## FeMg2W (Cmcm, orthorhombic)
DFT (r2SCAN) results
total magnetic moment per atom: 0.00 Bohr magnetons per atom

## Ca2MgMn2O2P2 (I4/mmm, tetragonal)
DFT (r2SCAN) results
volume per atom: 15.3 Å³/atom

## TiV (Pm-3m, cubic)
DFT (PBEsol) results
incompressibility: 118 GPa

## C2Ni2Y (Cm, monoclinic)
DFT (r2SCAN) results
remark: the magnetic order is undecided
total magnetic moment per atom: 0.05 Bohr magnetons per atom

## Cu3NiO6 (R3, rhombohedral)
hybrid DFT (HSE06) results
formation energy from the elements: -0.42 eV/atom

## CaSeO4 (P2/c)
DFT (r2SCAN) results
electronic contribution to the dielectric constant from r2SCAN: 3.82

## orthorhombic antiperovskite AsCa3N
DFT (r2SCAN) results
formation energy from the elements: -1.30 eV/atom

## Mn2Co5Sn (Cmmm)
DFT (r2SCAN) results
total magnetic moment per atom: 1.87 Bohr magnetons per atom

## BiSbSe4 (Cm, monoclinic)
r2SCAN+rVV10 results
total magnetic moment per atom: 0.00 Bohr magnetons per atom

## C6CrGa5Nb12 (Cm, monoclinic)
DFT (r2SCAN) results
formation energy from the elements: -0.51 eV/atom

## Al2NTi6(211) slab (I4/mmm, tetragonal)
DFT (r2SCAN) results
surface energy: 2.19 J m⁻²

## Bi2Ge2O7 (Fd-3m)
SCAN results
mass density: 8.54 g/cm^3

## CoPd5Si2(1-10) slab (P-1, triclinic)
DFT (r2SCAN) results
surface energy: 1.57 J m⁻²

## AgBiF4(112) slab (I41/amd, tetragonal)
DFT (r2SCAN) results
IP: 6.47 eV

## Ba2Fe3O8 (I222, orthorhombic)
hybrid DFT (HSE06) results
maximum atomic magnetic moment μ_max: 3.72 μB
magnetisation μ_0M: 0.00 T
lowest energy among non-FM spin configurations, referenced to FM: -328 meV per magnetic atom

## CoGa2Te6V (R-3m, rhombohedral)
r2SCAN+rVV10 results
volume per atom: 27.1 Å³/atom

## CoNbY (P4/nmm, tetragonal)
DFT (r2SCAN) results
volume per atom: 18.9 Å³/atom

## Ag2O4RuZn (C2/m, monoclinic)
DFT (r2SCAN) results
maximum atomic magnetic moment μ_max: 1.12 μB
magnetisation μ_0M: 0.00 T
lowest energy among non-FM spin configurations, referenced to FM: -14 meV per magnetic atom

## As2BaBi (C2/m, monoclinic)
DFT (r2SCAN) results
formation energy from the elements: -0.70 eV/atom

## Ag2K8S8W (C2, monoclinic)
DFT (r2SCAN) results
calculated E_gap: 1.31 eV

## NbP5Ti3 (P-62m, hexagonal)
r2SCAN+rVV10 results
total magnetic moment per atom: 0.00 Bohr magnetons per atom

## La2SnS (R-3m), (10-14) surface
r2SCAN+rVV10 results
surface energy: 0.72 J m⁻²

## Co3Ge3Mo2Sc (Imm2, orthorhombic)
hybrid DFT (HSE06) results
calculated direct band gap: 1.55 eV

## AuPdPt2 (P4/mmm, tetragonal)
DFT (r2SCAN) results
remark: the magnetic order is undecided
maximum atomic magnetic moment μ_max: 0.29 μB
magnetisation μ_0M: 0.14 T
magnitude of the spin polarisation of the Fermi-level density of states: 36 %
lowest energy among non-FM spin configurations, referenced to FM: 1 meV per magnetic atom